Relaxed structures from a DFT study of As on N's site next to Zn on Ga's site in GaN (P63mc)

They can include metastable forms and reference structures, such as a clean host or a free molecule. Learned potentials proposed many of the starting structures, and made any amorphous part.

A periodic cell (AsGa149N149Zn, charge +1), relaxed in r2SCAN:
300
Lattice="15.919 0 0 -7.9595 13.7863 0 0 0 15.5531" pbc="T T T"
Ga -0.004 1.824 0.002
Ga 3.178 1.835 0.003
Ga 12.74 1.839 0.003
Ga 6.365 1.851 -0.001
Ga 1.623 4.525 0.009
Ga -1.601 4.55 0.009
Ga 4.785 4.587 -0.001
Ga 7.963 4.598 -0.001
Ga 11.142 4.601 0.002
Ga 3.2 7.333 0.004
Ga 9.555 7.35 0.002
Ga -3.175 7.358 0.019
Ga -4.82 10.126 0.009
Ga 4.825 10.108 -0.001
Ga 7.963 10.115 0.003
Ga -6.382 12.872 0.002
Ga -3.229 12.93 0.009
Ga -0.01 12.892 0.004
Ga 3.206 12.911 -0.001
Ga 6.368 12.868 -0.001
Ga 0.05 7.07 0.141
Ga -1.812 10.295 0.141
Zn 1.977 10.333 0.173
N 9.55 1.841 1.95
N 6.369 7.351 1.95
N 4.771 10.103 1.95
N 3.175 12.868 1.95
N -0.006 1.832 1.954
N 3.177 1.835 1.955
N 6.362 1.841 1.952
N 12.732 1.834 1.951
N -1.597 4.584 1.958
N 1.594 4.578 1.961
N 4.775 4.59 1.952
N 7.96 4.596 1.952
N 11.144 4.596 1.953
N 0 7.294 2.043
N 3.182 7.342 1.959
N -3.181 7.355 1.967
N 9.552 7.354 1.953
N -4.788 10.112 1.958
N -1.643 10.14 2.043
N 7.954 10.11 1.951
N -6.377 12.866 1.954
N -3.198 12.879 1.961
N -0.011 12.872 1.959
N 6.36 12.863 1.95
N 1.6 10.115 2.067
Ga 1.587 0.917 2.597
Ga 4.77 0.93 2.602
Ga 7.955 0.931 2.593
Ga 11.138 0.923 2.595
Ga 14.322 0.914 2.595
Ga -0.002 3.665 2.601
Ga 3.19 3.667 2.602
Ga 6.369 3.678 2.594
Ga 9.55 3.678 2.594
Ga 12.727 3.668 2.599
Ga -1.617 6.408 2.64
Ga 1.619 6.403 2.641
Ga 4.783 6.425 2.593
Ga 7.96 6.432 2.594
Ga 11.137 6.43 2.597
Ga -3.219 9.183 2.64
Ga -0.014 9.183 2.599
Ga 3.195 9.166 2.628
Ga 6.368 9.185 2.595
Ga 9.54 9.188 2.599
Ga 4.769 11.945 2.592
Ga 7.952 11.947 2.595
Ga -4.787 11.953 2.601
Ga -1.606 11.987 2.641
Ga 1.576 11.97 2.628
N 1.589 0.918 4.548
N 4.773 0.923 4.55
N 7.957 0.926 4.543
N 11.141 0.921 4.543
N 14.323 0.917 4.545
N -0.003 3.672 4.549
N 3.186 3.673 4.55
N 6.368 3.677 4.545
N 9.551 3.678 4.544
N 12.731 3.673 4.547
N 4.78 6.429 4.543
N 7.96 6.433 4.544
N 11.138 6.431 4.547
N 6.368 9.188 4.543
N 9.546 9.19 4.547
N -4.781 11.949 4.549
N 4.772 11.947 4.541
N 7.955 11.947 4.545
N -1.604 6.423 4.575
N 1.599 6.423 4.576
N -3.199 9.186 4.575
N -0.013 9.184 4.554
N 3.19 9.181 4.569
N -1.598 11.961 4.576
N 1.586 11.959 4.569
Ga -0.003 1.833 5.188
Ga 3.18 1.837 5.19
Ga 6.366 1.842 5.187
Ga 9.55 1.842 5.185
Ga 12.733 1.836 5.187
Ga -1.596 4.581 5.196
Ga 1.592 4.58 5.196
Ga 4.778 4.592 5.187
Ga 7.959 4.596 5.186
Ga 11.14 4.594 5.188
Ga -3.197 7.346 5.201
Ga -0.003 7.346 5.19
Ga 3.195 7.342 5.197
Ga 6.369 7.35 5.185
Ga 9.548 7.352 5.188
Ga -4.79 10.114 5.196
Ga -1.6 10.112 5.19
Ga 1.587 10.108 5.178
Ga 4.783 10.112 5.187
Ga 7.956 10.11 5.187
Ga -6.374 12.868 5.188
Ga -3.197 12.876 5.196
Ga -0.004 12.883 5.197
Ga 3.188 12.873 5.187
Ga 6.365 12.866 5.184
N -0.002 1.836 7.139
N 3.181 1.837 7.14
N 6.366 1.841 7.138
N 9.551 1.841 7.136
N 12.735 1.839 7.137
N -1.593 4.587 7.142
N 1.592 4.584 7.141
N 4.777 4.594 7.138
N 7.96 4.596 7.137
N 11.143 4.596 7.14
N -3.191 7.349 7.144
N 0 7.348 7.142
N 3.192 7.345 7.138
N 6.37 7.352 7.136
N 9.551 7.353 7.14
N -4.784 10.114 7.142
N -1.597 10.113 7.142
N 1.594 10.112 7.134
N 4.785 10.114 7.132
N 7.96 10.111 7.137
N -6.371 12.868 7.139
N -3.194 12.873 7.141
N -0.003 12.879 7.138
N 3.191 12.874 7.132
N 6.368 12.868 7.135
Ga 1.59 0.918 7.778
Ga 4.774 0.924 7.779
Ga 7.959 0.928 7.779
Ga 11.143 0.924 7.774
Ga 14.326 0.918 7.776
Ga -0.001 3.67 7.78
Ga 3.187 3.673 7.779
Ga 6.369 3.678 7.777
Ga 9.551 3.678 7.777
Ga 12.732 3.674 7.78
Ga -1.599 6.426 7.764
Ga 1.6 6.424 7.76
Ga 4.783 6.429 7.779
Ga 7.96 6.433 7.777
Ga 11.139 6.431 7.783
Ga -3.195 9.189 7.764
Ga 0 9.192 7.761
Ga 3.196 9.186 7.751
Ga 6.372 9.189 7.774
Ga 9.548 9.19 7.78
Ga 7.958 11.948 7.776
Ga -4.782 11.951 7.78
Ga -1.596 11.961 7.76
Ga 1.594 11.962 7.751
Ga 4.779 11.95 7.772
N 1.591 0.919 9.73
N 4.776 0.925 9.73
N 7.96 0.927 9.729
N 11.145 0.928 9.726
N 14.327 0.92 9.729
N 0 3.675 9.732
N 3.188 3.674 9.73
N 6.37 3.679 9.729
N 9.553 3.68 9.73
N 12.735 3.678 9.732
N -1.603 6.425 9.714
N 1.608 6.421 9.707
N 4.783 6.431 9.729
N 7.963 6.434 9.73
N 11.145 6.435 9.736
N -3.197 9.187 9.714
N 0.005 9.194 9.725
N 3.21 9.181 9.696
N 6.376 9.189 9.726
N 9.552 9.191 9.732
N 7.96 11.949 9.729
N -4.777 11.95 9.732
N -1.596 11.97 9.707
N 1.596 11.976 9.696
N 4.778 11.95 9.723
Ga 0.006 7.32 10.295
Ga -1.618 10.133 10.295
Ga 1.637 10.137 10.273
Ga 0 1.836 10.368
Ga 3.182 1.838 10.366
Ga 6.368 1.843 10.367
Ga 9.552 1.843 10.366
Ga 12.737 1.84 10.365
Ga -1.592 4.591 10.366
Ga 1.597 4.588 10.363
Ga 4.779 4.594 10.367
Ga 7.961 4.597 10.367
Ga 11.143 4.597 10.369
Ga 3.19 7.349 10.354
Ga -3.183 7.354 10.364
Ga 6.372 7.351 10.366
Ga 9.552 7.353 10.369
Ga -4.78 10.113 10.366
Ga 4.788 10.112 10.354
Ga 7.962 10.112 10.365
Ga -6.37 12.869 10.368
Ga -3.189 12.876 10.363
Ga -0.001 12.875 10.354
Ga 3.191 12.878 10.354
Ga 6.369 12.869 10.364
N 0.011 7.315 12.246
N -1.62 10.139 12.246
N 1.662 10.151 12.207
N -0.001 1.836 12.322
N 3.18 1.837 12.317
N 6.368 1.841 12.32
N 9.552 1.843 12.32
N 12.739 1.843 12.319
N -1.588 4.597 12.323
N 1.595 4.587 12.318
N 4.778 4.595 12.32
N 7.963 4.598 12.32
N 11.147 4.602 12.324
N 3.183 7.348 12.311
N -3.171 7.361 12.327
N 6.371 7.351 12.32
N 9.558 7.354 12.324
N -4.773 10.114 12.323
N 4.791 10.114 12.307
N 7.965 10.112 12.319
N -6.37 12.868 12.322
N -3.19 12.874 12.318
N -0.005 12.869 12.311
N 3.194 12.88 12.307
N 6.369 12.869 12.319
Ga 0.037 9.213 12.594
Ga 11.145 0.928 12.948
Ga -1.579 6.436 12.945
Ga 1.599 6.422 12.95
Ga -3.176 9.202 12.945
Ga 3.199 9.191 12.929
Ga 6.376 9.189 12.948
Ga 4.778 11.95 12.948
Ga -1.599 11.961 12.95
Ga 1.599 11.962 12.929
Ga 1.591 0.919 12.958
Ga 4.774 0.928 12.954
Ga 7.959 0.924 12.957
Ga 14.327 0.919 12.956
Ga 0.003 3.671 12.958
Ga 3.19 3.671 12.954
Ga 6.371 3.679 12.958
Ga 9.553 3.681 12.958
Ga 12.736 3.679 12.953
Ga 4.779 6.432 12.957
Ga 7.964 6.433 12.958
Ga 11.151 6.438 12.961
Ga 9.553 9.191 12.953
Ga 7.959 11.948 12.956
Ga -4.779 11.954 12.958
N 1.588 0.917 14.913
N 4.767 0.95 14.907
N 7.954 0.938 14.912
N 11.145 0.943 14.904
N 14.322 0.916 14.912
N 0.001 3.663 14.917
N 3.205 3.654 14.907
N 6.376 3.682 14.911
N 9.556 3.686 14.912
N 12.728 3.673 14.909
N 1.641 6.345 14.913
N -1.594 6.406 14.916
N 4.789 6.42 14.912
N 7.969 6.434 14.912
N 11.159 6.443 14.918
N 3.262 9.143 14.871
N -3.209 9.204 14.916
As 0.08 9.237 14.896
N 6.389 9.181 14.904
N 9.544 9.187 14.909
N 4.773 11.947 14.909
N 7.954 11.946 14.912
N -4.788 11.956 14.917
N -1.645 12.036 14.913
N 1.589 12.041 14.871
Ga 9.546 1.851 15.55
Ga 6.375 7.342 15.55

A periodic cell (AsGa149N149Zn, net moment 1 μB), relaxed in r2SCAN:
300
Lattice="15.919 0 0 -7.9595 13.7863 0 0 0 15.5531" pbc="T T T"
Ga -0.004 1.825 0.002
Ga 3.179 1.836 0.003
Ga 6.366 1.848 -0.001
Ga 12.739 1.84 0.002
Ga 1.622 4.531 0.006
Ga -1.607 4.55 0.006
Ga 4.783 4.59 -0.001
Ga 7.962 4.597 -0.001
Ga 11.143 4.599 0
Ga 3.193 7.346 -0.001
Ga -3.172 7.36 0.012
Ga 9.554 7.351 0
Ga -4.823 10.121 0.006
Ga 7.963 10.112 0.002
Ga -6.381 12.871 0.002
Ga -3.225 12.926 0.006
Ga -0.002 12.879 -0.001
Ga 6.366 12.867 -0.001
Ga 0.037 7.085 0.121
Ga -1.805 10.276 0.121
Zn 1.959 10.322 0.157
N -0.004 1.832 1.955
N 3.178 1.835 1.956
N 6.363 1.841 1.954
N 9.55 1.841 1.95
N 12.734 1.835 1.954
N -1.598 4.582 1.959
N 1.595 4.578 1.961
N 4.775 4.59 1.954
N 7.96 4.596 1.953
N 11.143 4.595 1.953
N -0.001 7.292 2.039
N 3.182 7.344 1.959
N -3.182 7.354 1.965
N 6.369 7.351 1.95
N 9.551 7.354 1.953
N -4.791 10.112 1.959
N -1.645 10.14 2.039
N 4.777 10.105 1.953
N 7.956 10.111 1.954
N -6.376 12.867 1.955
N -3.198 12.88 1.961
N -0.009 12.871 1.959
N 3.18 12.872 1.953
N 6.363 12.865 1.952
N 1.608 10.12 2.079
Ga 1.588 0.917 2.596
Ga 4.771 0.928 2.6
Ga 7.957 0.926 2.589
Ga 11.14 0.921 2.593
Ga 14.323 0.915 2.594
Ga -0.002 3.667 2.598
Ga 3.189 3.668 2.6
Ga 6.369 3.677 2.593
Ga 9.55 3.677 2.592
Ga 12.728 3.668 2.598
Ga -1.613 6.41 2.632
Ga 1.615 6.408 2.632
Ga 4.78 6.429 2.589
Ga 7.959 6.433 2.592
Ga 11.139 6.431 2.593
Ga -3.216 9.185 2.632
Ga -0.007 9.188 2.578
Ga 3.193 9.176 2.623
Ga 6.367 9.188 2.593
Ga 9.54 9.189 2.598
Ga 4.769 11.945 2.589
Ga 7.953 11.948 2.594
Ga -4.785 11.952 2.598
Ga -1.603 11.982 2.632
Ga 1.583 11.964 2.623
N 1.59 0.918 4.548
N 7.957 0.927 4.543
N 11.142 0.923 4.545
N 14.324 0.918 4.546
N -0.002 3.672 4.549
N 6.369 3.677 4.546
N 9.55 3.678 4.545
N 12.731 3.673 4.549
N 4.781 6.428 4.543
N 7.96 6.433 4.545
N 11.137 6.431 4.545
N -0.012 9.184 4.546
N 6.37 9.188 4.545
N 9.546 9.189 4.549
N -4.781 11.949 4.549
N 4.774 11.948 4.542
N 7.957 11.947 4.546
N 4.773 0.924 4.55
N 3.186 3.673 4.55
N -1.605 6.423 4.573
N 1.6 6.423 4.573
N -3.2 9.186 4.573
N 3.195 9.181 4.572
N -1.597 11.962 4.573
N 1.588 11.964 4.572
Ga -0.003 1.834 5.187
Ga 3.181 1.837 5.19
Ga 6.367 1.842 5.186
Ga 9.55 1.841 5.184
Ga 12.733 1.836 5.186
Ga -1.595 4.583 5.193
Ga 1.592 4.583 5.193
Ga 4.778 4.594 5.186
Ga 7.959 4.596 5.185
Ga 11.14 4.594 5.187
Ga -3.196 7.346 5.197
Ga -0.003 7.349 5.182
Ga 3.195 7.344 5.193
Ga 6.369 7.351 5.184
Ga 9.548 7.351 5.187
Ga -4.788 10.114 5.193
Ga -1.597 10.11 5.182
Ga 1.588 10.108 5.168
Ga 4.782 10.112 5.186
Ga 7.957 10.11 5.186
Ga -6.373 12.868 5.187
Ga -3.195 12.875 5.193
Ga -0.002 12.882 5.193
Ga 3.188 12.873 5.186
Ga 6.365 12.866 5.183
N -0.001 1.836 7.139
N 3.182 1.837 7.14
N 6.366 1.841 7.138
N 9.551 1.841 7.137
N 12.736 1.839 7.138
N -1.593 4.586 7.14
N 1.592 4.584 7.139
N 4.777 4.594 7.138
N 7.96 4.596 7.138
N 11.143 4.596 7.14
N -3.192 7.349 7.14
N 0 7.348 7.137
N 3.192 7.345 7.136
N 6.37 7.352 7.137
N 9.551 7.353 7.14
N -4.784 10.114 7.14
N -1.597 10.113 7.137
N 1.594 10.112 7.128
N 4.785 10.114 7.133
N 7.96 10.111 7.138
N -6.371 12.868 7.139
N -3.194 12.873 7.139
N -0.003 12.879 7.136
N 3.192 12.874 7.133
N 6.369 12.868 7.135
Ga 1.59 0.919 7.778
Ga 4.775 0.923 7.779
Ga 7.959 0.926 7.78
Ga 11.143 0.923 7.776
Ga 14.326 0.918 7.776
Ga -0.001 3.671 7.78
Ga 3.186 3.674 7.779
Ga 6.369 3.677 7.778
Ga 9.551 3.677 7.778
Ga 12.733 3.674 7.78
Ga -1.599 6.427 7.762
Ga 1.599 6.425 7.758
Ga 4.781 6.43 7.78
Ga 7.96 6.433 7.778
Ga 11.139 6.432 7.783
Ga -3.194 9.189 7.762
Ga 0.001 9.192 7.758
Ga 3.194 9.187 7.75
Ga 6.371 9.19 7.776
Ga 9.548 9.19 7.78
Ga 7.958 11.948 7.776
Ga -4.781 11.951 7.78
Ga -1.596 11.959 7.758
Ga 1.594 11.959 7.75
Ga 4.778 11.95 7.773
N 1.591 0.919 9.73
N 4.776 0.924 9.729
N 7.96 0.926 9.73
N 11.145 0.927 9.726
N 14.327 0.919 9.729
N 0 3.675 9.731
N 3.188 3.674 9.729
N 6.37 3.678 9.73
N 9.553 3.679 9.731
N 12.734 3.677 9.731
N -1.605 6.424 9.709
N 1.608 6.421 9.704
N 4.782 6.431 9.73
N 7.962 6.434 9.731
N 11.144 6.434 9.735
N -3.199 9.185 9.709
N 0.004 9.193 9.718
N 3.208 9.182 9.695
N 6.375 9.189 9.726
N 9.551 9.19 9.731
N -4.777 11.95 9.731
N 7.959 11.949 9.729
N -1.596 11.969 9.704
N 1.595 11.974 9.695
N 4.778 11.95 9.723
Ga 0.005 7.321 10.298
Ga -1.618 10.131 10.298
Ga 1.632 10.134 10.283
Ga 0 1.837 10.369
Ga 3.183 1.838 10.367
Ga 6.368 1.841 10.37
Ga 9.552 1.841 10.369
Ga 12.737 1.839 10.367
Ga -1.592 4.592 10.367
Ga 1.596 4.59 10.365
Ga 4.778 4.595 10.37
Ga 7.961 4.597 10.369
Ga 11.144 4.597 10.371
Ga -3.182 7.354 10.366
Ga 3.187 7.351 10.358
Ga 6.37 7.352 10.369
Ga 9.552 7.353 10.371
Ga -4.779 10.112 10.367
Ga 4.784 10.111 10.358
Ga 7.961 10.111 10.367
Ga -6.369 12.868 10.369
Ga -3.187 12.874 10.365
Ga 0 12.871 10.358
Ga 3.189 12.875 10.358
Ga 6.368 12.868 10.367
N 0.008 7.31 12.237
N -1.625 10.139 12.237
N 1.657 10.148 12.211
N -0.001 1.836 12.322
N 3.181 1.837 12.317
N 6.368 1.841 12.321
N 9.551 1.841 12.322
N 12.739 1.842 12.318
N -1.589 4.595 12.321
N 1.594 4.587 12.317
N 4.778 4.595 12.321
N 7.962 4.597 12.321
N 11.146 4.6 12.324
N 3.181 7.349 12.311
N -3.172 7.36 12.327
N 6.37 7.352 12.322
N 9.557 7.353 12.324
N -4.775 10.113 12.321
N 4.791 10.114 12.306
N 7.964 10.112 12.318
N -6.37 12.868 12.322
N -3.19 12.874 12.317
N -0.005 12.867 12.311
N 3.194 12.879 12.306
N 6.37 12.869 12.32
Ga 0.029 9.208 12.621
Ga 3.195 9.194 12.946
Ga 1.6 11.956 12.946
Ga 1.591 0.919 12.959
Ga 4.774 0.925 12.956
Ga 7.959 0.918 12.962
Ga 11.146 0.924 12.954
Ga 14.326 0.919 12.959
Ga 0.002 3.673 12.96
Ga 3.188 3.673 12.956
Ga 6.37 3.678 12.961
Ga 9.553 3.679 12.961
Ga 12.737 3.677 12.956
Ga -1.577 6.436 12.953
Ga 1.595 6.426 12.954
Ga 4.775 6.435 12.962
Ga 7.962 6.434 12.961
Ga 11.151 6.439 12.964
Ga -3.175 9.203 12.953
Ga 6.373 9.191 12.954
Ga 9.553 9.192 12.956
Ga 4.776 11.949 12.953
Ga 7.958 11.948 12.959
Ga -4.778 11.953 12.96
Ga -1.598 11.955 12.954
N 1.589 0.918 14.914
N 7.953 0.938 14.914
N 14.324 0.916 14.913
N 4.765 0.95 14.908
N 11.152 0.951 14.907
N 0.001 3.66 14.917
N 3.205 3.652 14.908
N 6.374 3.681 14.913
N 9.554 3.684 14.913
N 12.725 3.668 14.91
N 1.641 6.341 14.913
N -1.606 6.383 14.917
N 4.788 6.419 14.914
N 7.967 6.433 14.913
N 11.154 6.441 14.919
N 3.291 9.146 14.875
N -3.235 9.205 14.917
As 0.063 9.228 14.904
N 6.399 9.183 14.907
N 9.539 9.187 14.91
N 4.778 11.95 14.911
N 7.955 11.948 14.913
N -4.79 11.958 14.917
N -1.648 12.038 14.913
N 1.606 12.064 14.875
Ga 9.548 1.846 15.548
Ga 6.372 7.347 15.548
Ga 4.823 10.103 15.547
Ga 3.201 12.913 15.547

A periodic cell (AsGa149N149Zn, charge -1), relaxed in r2SCAN:
300
Lattice="15.919 0 0 -7.9595 13.7863 0 0 0 15.5531" pbc="T T T"
Ga 0 1.828 0.002
Ga 3.181 1.837 0.003
Ga 6.367 1.843 -0.001
Ga 12.74 1.841 0.003
Ga -1.614 4.544 0.005
Ga 1.617 4.544 0.004
Ga 4.78 4.593 -0.001
Ga 7.959 4.596 -0.001
Ga -3.175 7.358 0.001
Ga -4.832 10.117 0.005
Ga 7.964 10.113 0.003
Ga -6.377 12.873 0.002
Ga -3.216 12.915 0.004
Ga 6.37 12.869 0
Ga -0.002 7.114 0.087
Ga -1.8 10.228 0.087
Zn 1.919 10.299 0.142
N -0.001 1.834 1.956
N 3.18 1.837 1.957
N 6.364 1.841 1.955
N 9.552 1.841 1.952
N 12.738 1.839 1.958
N -1.598 4.58 1.961
N 1.597 4.579 1.961
N 4.776 4.591 1.955
N 7.959 4.596 1.954
N 11.142 4.594 1.954
N -0.004 7.293 2.028
N 3.184 7.35 1.959
N -3.184 7.353 1.96
N 6.37 7.353 1.952
N 9.549 7.353 1.954
N -4.793 10.113 1.961
N -1.646 10.137 2.028
N 4.792 10.11 1.958
N 7.961 10.113 1.957
N -6.372 12.87 1.956
N -3.196 12.88 1.961
N -0.003 12.869 1.959
N 3.192 12.882 1.958
N 6.37 12.869 1.955
N 1.633 10.134 2.115
Ga 0.011 9.198 2.549
Ga 1.59 0.919 2.596
Ga 4.773 0.926 2.598
Ga 7.959 0.92 2.585
Ga 11.144 0.923 2.594
Ga 14.326 0.917 2.594
Ga 0 3.671 2.596
Ga 3.188 3.671 2.598
Ga 6.368 3.677 2.592
Ga 9.55 3.676 2.59
Ga 12.73 3.67 2.598
Ga -1.609 6.415 2.623
Ga 1.61 6.418 2.618
Ga 4.775 6.434 2.585
Ga 7.958 6.433 2.59
Ga 11.14 6.432 2.588
Ga -3.209 9.186 2.623
Ga 3.199 9.188 2.622
Ga 6.371 9.19 2.594
Ga 9.543 9.19 2.598
Ga 4.773 11.947 2.589
Ga 7.957 11.949 2.594
Ga -4.781 11.951 2.596
Ga -1.597 11.972 2.618
Ga 1.596 11.964 2.622
N 1.592 0.919 4.549
N 4.774 0.924 4.55
N 7.958 0.929 4.542
N 11.144 0.927 4.548
N 14.327 0.92 4.548
N -0.001 3.673 4.549
N 3.187 3.673 4.55
N 6.369 3.677 4.547
N 9.55 3.678 4.546
N 4.783 6.428 4.542
N 7.96 6.432 4.546
N 11.137 6.43 4.543
N -0.01 9.186 4.537
N 6.374 9.189 4.548
N -4.78 11.95 4.549
N 4.778 11.95 4.546
N 7.959 11.948 4.548
N 12.731 3.675 4.55
N -1.605 6.423 4.568
N 1.602 6.425 4.566
N -3.2 9.185 4.568
N 3.205 9.179 4.579
N 9.547 9.189 4.55
N -1.595 11.962 4.566
N 1.592 11.973 4.579
Ga -0.001 1.836 5.187
Ga 3.183 1.838 5.189
Ga 6.368 1.841 5.185
Ga 9.55 1.84 5.184
Ga 12.735 1.838 5.187
Ga -1.594 4.587 5.19
Ga 1.593 4.588 5.188
Ga 4.778 4.595 5.185
Ga 7.959 4.596 5.185
Ga 11.14 4.595 5.186
Ga -3.195 7.347 5.19
Ga 3.195 7.346 5.191
Ga -0.001 7.354 5.172
Ga 6.368 7.351 5.184
Ga 9.549 7.351 5.186
Ga -4.785 10.113 5.19
Ga -1.592 10.109 5.172
Ga 1.591 10.11 5.153
Ga 4.785 10.112 5.188
Ga 7.959 10.11 5.187
Ga -6.37 12.868 5.187
Ga -3.19 12.873 5.188
Ga -0.001 12.881 5.191
Ga 3.19 12.875 5.188
Ga 6.367 12.867 5.184
N 0 1.836 7.139
N 3.183 1.838 7.14
N 6.367 1.841 7.139
N 9.551 1.841 7.138
N 12.736 1.839 7.139
N -1.593 4.586 7.138
N 1.592 4.585 7.136
N 4.777 4.594 7.139
N 7.96 4.596 7.139
N 11.142 4.595 7.14
N -3.193 7.348 7.135
N -0.001 7.347 7.129
N 3.193 7.345 7.135
N 6.369 7.352 7.138
N 9.55 7.352 7.14
N -4.785 10.115 7.138
N -1.597 10.113 7.129
N 1.595 10.112 7.12
N 4.787 10.115 7.137
N 7.96 10.111 7.139
N -6.37 12.869 7.139
N -3.193 12.873 7.136
N -0.003 12.88 7.136
N 3.194 12.875 7.137
N 6.371 12.869 7.137
Ga 3.191 9.189 7.75
Ga 1.593 11.956 7.75
Ga 1.591 0.919 7.779
Ga 4.775 0.922 7.779
Ga 7.959 0.924 7.781
Ga 11.143 0.922 7.778
Ga 14.327 0.919 7.778
Ga 0 3.673 7.779
Ga 3.186 3.675 7.779
Ga 6.368 3.677 7.779
Ga 9.551 3.676 7.78
Ga 12.733 3.675 7.78
Ga -1.598 6.428 7.757
Ga 1.598 6.428 7.756
Ga 4.779 6.432 7.781
Ga 7.959 6.434 7.78
Ga 11.14 6.432 7.783
Ga -3.192 9.189 7.757
Ga 0.002 9.193 7.752
Ga 6.37 9.19 7.778
Ga 9.549 9.19 7.78
Ga 7.959 11.949 7.778
Ga -4.779 11.95 7.779
Ga -1.594 11.958 7.756
Ga 4.779 11.95 7.776
N 1.591 0.919 9.73
N 4.775 0.923 9.729
N 7.959 0.924 9.731
N 11.144 0.926 9.727
N 14.328 0.919 9.729
N 0 3.675 9.729
N 3.187 3.675 9.729
N 6.368 3.677 9.731
N 9.551 3.677 9.732
N 12.732 3.675 9.73
N -1.608 6.422 9.702
N 1.607 6.421 9.699
N 4.78 6.432 9.731
N 7.96 6.433 9.732
N 11.141 6.433 9.734
N -3.202 9.183 9.702
N 0.001 9.192 9.707
N 3.204 9.183 9.694
N 6.373 9.188 9.727
N 9.549 9.19 9.73
N -4.777 11.949 9.729
N 7.96 11.949 9.729
N -1.596 11.969 9.699
N 1.594 11.97 9.694
N 4.779 11.95 9.723
Ga 0.001 7.322 10.298
Ga -1.618 10.127 10.298
Ga 1.624 10.129 10.298
Ga -0.001 1.838 10.371
Ga 3.184 1.838 10.369
Ga 6.369 1.839 10.373
Ga 9.551 1.838 10.373
Ga 12.735 1.838 10.369
Ga -1.594 4.593 10.367
Ga 1.594 4.594 10.367
Ga 4.777 4.597 10.373
Ga 7.959 4.596 10.372
Ga 11.143 4.595 10.373
Ga -3.182 7.354 10.366
Ga 3.183 7.355 10.362
Ga 6.367 7.353 10.373
Ga 9.551 7.353 10.373
Ga -4.779 10.11 10.367
Ga 4.779 10.111 10.363
Ga 7.959 10.111 10.369
Ga -6.369 12.867 10.371
Ga -3.185 12.871 10.367
Ga 0.001 12.866 10.362
Ga 3.186 12.871 10.363
Ga 6.367 12.867 10.37
N 0.001 7.298 12.224
N -1.639 10.138 12.224
N 1.642 10.14 12.217
N 0 1.836 12.322
N 3.182 1.837 12.318
N 6.368 1.839 12.323
N 9.55 1.838 12.324
N 12.738 1.839 12.318
N -1.593 4.59 12.317
N 1.593 4.587 12.316
N 4.776 4.596 12.323
N 7.96 4.596 12.323
N 11.143 4.597 12.324
N -3.177 7.357 12.323
N 3.177 7.351 12.311
N 6.366 7.353 12.324
N 9.553 7.352 12.324
N -4.782 10.113 12.317
N 4.788 10.115 12.305
N 7.962 10.113 12.318
N -6.37 12.869 12.322
N -3.191 12.873 12.316
N -0.005 12.863 12.311
N 3.194 12.876 12.305
N 6.371 12.87 12.32
Ga 0.003 9.193 12.671
Ga 1.592 0.92 12.96
Ga 4.775 0.922 12.959
Ga 7.959 0.91 12.967
Ga 11.146 0.918 12.961
Ga 14.326 0.919 12.961
Ga 0 3.675 12.96
Ga 3.185 3.675 12.959
Ga 6.367 3.677 12.964
Ga 9.551 3.675 12.964
Ga 12.735 3.674 12.959
Ga -1.58 6.434 12.958
Ga 1.586 6.433 12.957
Ga 4.767 6.439 12.967
Ga 7.958 6.434 12.964
Ga 11.149 6.437 12.966
Ga -3.178 9.202 12.958
Ga 3.185 9.2 12.967
Ga 6.367 9.194 12.961
Ga 9.549 9.193 12.959
Ga -4.777 11.95 12.96
Ga -1.596 11.944 12.957
Ga 1.6 11.945 12.967
Ga 4.774 11.948 12.958
Ga 7.958 11.948 12.961
N 1.591 0.919 14.914
N 4.765 0.947 14.91
N 7.95 0.934 14.917
N 14.329 0.92 14.915
N 11.161 0.961 14.909
N 0 3.659 14.917
N 3.202 3.654 14.91
N 6.371 3.679 14.915
N 9.549 3.681 14.915
N 12.72 3.661 14.91
N -1.633 6.35 14.913
N 1.631 6.348 14.912
N 4.783 6.419 14.917
N 7.962 6.43 14.915
N 11.143 6.434 14.918
N -3.277 9.198 14.913
As 0.078 9.236 14.921
N 3.337 9.152 14.879
N 6.413 9.186 14.909
N 9.53 9.186 14.91
N -4.791 11.958 14.917
N -1.647 12.025 14.912
N 4.79 11.957 14.913
N 7.961 11.951 14.915
N 1.634 12.101 14.879
Ga 9.55 1.838 15.547
Ga 3.181 7.368 15.547
Ga 6.366 7.352 15.547
Ga 4.828 10.105 15.548
Ga 0.012 12.858 15.547
Ga 3.206 12.915 15.548
Ga 11.141 4.595 15.551
Ga 9.55 7.351 15.551
